| crystal | system | method | remark | result |
|---|---|---|---|---|
| the reaction Mo(HI)(NH)I2* → Mo(NH)I2* + HI* on Mo/N-terminated β-Mo2N(001) | - | harmonic transition-state theory on rev-vdW-DF2 | this method missed its lab check on barriers; the program warned about an electronic state; the path may not begin at the reactant's pose; only an estimate, as no saddle converged | log10 of the backward rate constant in s⁻¹ (300 °C, per site at unit coverages) 9.3 |
| dissociation of adsorbed SiH2OC(CH3)(CHC(CH3)(O)) into acac* and SiH2* on Rh(111) | acac: acetylacetonate | harmonic transition-state theory on rev-vdW-DF2 | this method missed its lab check on barriers; a bond is so stretched that an adsorbate may be little more than its pieces; only an estimate, as no saddle converged; a reactant or product has no intact minimum | log10 of the backward rate constant in s⁻¹ (300 °C, per site at unit coverages) 5.8 |
| bond-breaking step MoBr4* → MoBr3* + Br* on bromine-precovered molybdenum (110), 5.3 Br nm⁻² | supercell area of 1.12 nm² | harmonic transition-state theory on r2SCAN+rVV10//rev-vdW-DF2 | the same calculation in rev-vdW-DF2 missed its lab check on clean surfaces' barriers; the layer rearranges into a higher form than its reference, and a lower one may exist; the barrier may be too high, as the path starts above the reactants' lowest state; no saddle, and the path may rise further | log10 of the backward rate constant in s⁻¹ (300 °C, per site at unit coverages) 2.0 |
| O3(ads) → O2(ads) + O(ads) on the Ru(10-11) surface | - | harmonic transition-state theory on rev-vdW-DF2 | this method missed its lab check on barriers; it probably has a faster way to split; no saddle, as the path falls straight to the products; a reactant or product has no intact minimum | log10 of the backward rate constant in s⁻¹ (300 °C, per site at unit coverages) -10.6 |
| the reaction I2* → 2 I* on N-terminated ε-TaN(10-11) | - | harmonic transition-state theory on rev-vdW-DF2 | this method missed its lab check on barriers; no saddle, as the path falls straight to the products; a reactant or product has no intact minimum | log10 of the backward rate constant in s⁻¹ (300 °C, per site at unit coverages) -12.2 |
| Ti(CH3)Cl3 + SiI3 → Ti(CH3)Cl2 + SiClI3 reaction with all species adsorbed on Si-terminated TiSi2(111) in the C54 structure | - | harmonic transition-state theory on RPBE//rev-vdW-DF2 | a pose that displaces a surface atom is lower; close to its periodic image, so may depend on the cell's size; further bonds break past the saddle | log10 of the backward rate constant in s⁻¹ (300 °C, per site at unit coverages) 12.3 |
| SiCl3OCH3(ads) → SiCl2OCH3(ads) + Cl(ads) on Si-terminated TaSi2(10-12) | - | harmonic transition-state theory on RPBE//rev-vdW-DF2 | - | log10 of the backward rate constant in s⁻¹ (300 °C, per site at unit coverages) -0.8; log10 of the reaction probability per collision from the gas (300 °C) -13.8 |
| bond scission in CH3I* yielding CH3* + I* on hexagonal MoSi2(10-11) terminated by Si atoms | - | harmonic transition-state theory on rev-vdW-DF2 | this method missed its lab check on barriers; the surface itself rearranges | log10 of the backward rate constant in s⁻¹ (300 °C, per site at unit coverages) -7.5 |